First-principles data

compound & symmetry & functional & E$_b$^BSE (lowest singlet exciton) [eV] & first bright exciton energy above S$_1$ [meV] & energy spacing from the lowest singlet exciton (S$_1$) to the first nondark one [meV] & exciton singlet–triplet splitting [meV] \\
\hline
boron trioxide & P3$_2$ & the Bethe-Salpeter equation (on r2SCAN's bands) & 1.076 & 11 & 0.000 & 212.6 \\